{"formula": "Ta5Si3N", "sg": "P6_3/mcm", "case": "(21-32) face", "xc": "r2SCAN meta-GGA", "work function [eV]": 4.21}
{"formula": "Sc3NaSe4", "sg": "R-3m", "case": "(0001) face", "xc": "r2SCAN meta-GGA", "work function [eV]": 1.46}
{"formula": "AlY", "sg": "Pm-3m", "case": "(211) face", "xc": "r2SCAN meta-GGA", "work function [eV]": 3.12}
{"formula": "InZnSr3", "sg": "P2_1/m", "case": "(10-3) face", "xc": "r2SCAN meta-GGA", "work function [eV]": 2.84}
{"formula": "Pd3Ni2", "sg": "C2/c", "case": "(001) face", "xc": "r2SCAN meta-GGA", "work function [eV]": 4.85}
{"formula": "Sb3TeSe3", "sg": "I-43m", "case": "(110) face", "xc": "r²SCAN+rVV10", "work function [eV]": 4.08}
{"formula": "PtB", "sg": "R-3m", "case": "(10-11) surface", "xc": "r²SCAN+D4", "work function [eV]": 5.13}
{"formula": "CuNb2Si2", "sg": "C2/m", "case": "(31-1) face", "xc": "r²SCAN+rVV10", "work function [eV]": 4.50}
{"formula": "La3As2Se", "sg": "Immm", "case": "(010) surface", "xc": "r2SCAN meta-GGA", "work function [eV]": 2.72}
{"formula": "Na3Cd4", "sg": "Immm", "case": "(110) surface", "xc": "r²SCAN+rVV10", "work function [eV]": 2.95}
{"formula": "SnGaCa", "sg": "P6_3/mmc", "case": "(10-13) face", "xc": "r²SCAN+rVV10", "work function [eV]": 4.15}
{"formula": "SnPd2Ba2", "sg": "Fdd2", "case": "(100) face", "xc": "r2SCAN meta-GGA", "work function [eV]": 2.75}
{"formula": "Zn2PtCa", "sg": "Cmcm", "case": "(170) face", "xc": "r2SCAN meta-GGA", "work function [eV]": 3.26}
{"formula": "Cu4NiHo", "sg": "Cmmm", "case": "(041) face, spin-paired calculation", "xc": "r2SCAN meta-GGA", "work function [eV]": 3.89}
{"formula": "Y11Ge10", "sg": "I4/mmm", "case": "(111) face", "xc": "r2SCAN meta-GGA", "work function [eV]": 3.21}
{"formula": "TlTh2", "sg": "I4/mcm", "case": "(312) face", "xc": "r2SCAN meta-GGA", "work function [eV]": 3.41}